Formula & Space group & Theory & K$_{0}$ [GPa] \\
\hline
Ti4Mn3Rh & Pmmm & r2SCAN & 130 \\
Sr$_{2}$MgAu$_{3}$Ge$_{4}$ & P$\bar{4}$m2 & r2SCAN & 73 \\
BaNb$_{10}$SiO$_{19}$ & P6$_{3}$ & r2SCAN & 181 \\
MgHfCuZn & F$\bar{4}$3m & r2SCAN & 105 \\
La8AuSn2 & C2/m & r2SCAN & 38 \\
Y$_{3}$Al$_{4}$Sn$_{2}$ & P$\bar{6}$2m & r2SCAN & 74 \\
ThRu3B2 & P6/mmm & r2SCAN & 243 \\
NbNi$_{9}$As$_{2}$ & P4/mmm & r2SCAN & 202 \\